* Ca2AsH (P4/mmm), substitutional Ge impurity at the As site (Ge_As), site fraction 1/8: LDA calculated gap between filled and empty levels 0.000 eV
* Zn2STe (R3m), (11-20) surface, 4.0 Å film: GGA-PBE (remark: doubtful: it includes the strain energy of another functional's geometry) surface energy 0.1 J/m2
* hcp copper (P63/mmc), (10-11) facet, 9.8-Å-thick slab: GGA-PBE density of states within about 0.2 eV of the Fermi level 0.350 states/eV per atom
* BiSbSe3 (R3m), nanosheet, 1L: r²SCAN (remark: doubtful: it includes the strain energy of another functional's geometry) formation energy -0.3 eV/atom
* Na2Au (I4/mcm), substitutional Ag impurity at the Na site (Ag_Na), site fraction 1/16: GGA-PBE (remark: doubtful: it includes the strain energy of another functional's geometry) substitution energy 0.4 eV
* Hf3Ti3C2N4 (Cm), Sn substituting for Ti (next to 1 C and 5 N), 1 in 9: GGA-PBEsol density of states within about 0.4 eV of the Fermi level 0.297 states/eV per atom
* orthorhombic lanthanum scandate, substitutional Ti impurity at the Sc site (Ti_Sc), 25% Ti substitution: GGA-PBEsol lattice constant a 5.719 Å, lattice constant b 7.978 Å, lattice constant c 5.628 Å, mean distance from the doped site to its 6 nearest neighbours 2.032 Å, change in volume per atom -1.746 %
* KNa4Ba (P-6m2): MACE-MPA-0 (machine-learned potential) elastic constant C44 3.16 GPa, Poisson's ratio (Hill average) 0.295
* ordered Rb0.5K0.5H (R-3m), (11-20) facet, 6.2-Å-thick slab: GGA-PBE ionization potential 3.3 eV
* RuNi (P4/mmm), (101) surface, 6.4 Å film: GGA-PBEsol (remark: doubtful: it includes the strain energy of another functional's geometry) surface energy 2.4 J/m2
* Ni4AlAs3 (P-6m2), substitutional Hg impurity at the Al site (Hg_Al), site fraction 1/4: GGA-PBEsol substitution energy 1.6 eV
* ordered Ga0.6Al0.4P0.8As0.2 (R3m), (11-20) facet, 3.9-Å-thick slab: GGA-PBE surface energy 0.6 J/m2
* HfO2 (Pca21), (100) surface, 7.8 Å film: GGA-PBE electron affinity 3.0 eV [experiment: HfO2 (phase not stated): electron affinity = 2.7 eV]
* MoW2O9 (P-3m1): PET-OMAD-S (machine-learned potential) bulk modulus 227 GPa
* Hf2TiCN2 (Imm2), (010) surface, 6.8 Å film: GGA-PBE mean distance to the nearest neighbour 2.176 Å, distance between the film's outermost nuclei 4.607 Å, shortest distance between two atoms 2.078 Å
* ordered BiSbSe0.5S0.5Te2, nanosheet: r2SCAN+rVV10 formation energy -0.2 eV/atom
* Li2ZrN2 (P-3m1), (10-11) surface, 5.0 Å film: PET-OMAD-S (machine-learned potential) surface energy 1.4 J/m2
* SnSi5 (P3m1), (11-20) facet, 4.0 Å film with H-terminated surfaces: HSEsol calculated band gap 2.7 eV
* NaLi3V4O12 (C2): GGA-PBEsol formation energy -2.4 eV/atom
* ZrMoTeO8 (P3m1): LDA (remark: doubtful: it includes the strain energy of another functional's geometry) energy of mixing from ZrMo2O8 and ZrTe2O8 in the P-3m1 structure 1.292 meV/atom
* 1T-tin diselenide: r2SCAN+rVV10 electron effective mass 0.32 m_e [experiment: electron mass = 0.4 m_e (trigonal)]
* PtNiSi2 (P4mm), substitutional Co impurity at the Pt site (Co_Pt), site fraction 1/8: r²SCAN density of states within about 0.4 eV of the Fermi level 0.224 states/eV per atom
* TaNbN2 (P-6m2): GGA-PBE density of states within about 0.4 eV of the Fermi level 0.091 states/eV per atom
* PdSe (P42/m): GGA-PBEsol lattice constant a 6.716 Å, lattice constant c 6.914 Å, density 7.898 g/cm³, mean distance to the nearest neighbour 2.433 Å, mean distance from Pd to its 4 nearest neighbours 2.442 Å [experiment: a = 6.73, c = 6.91 Å (B34), density = 7.8 g/cm³]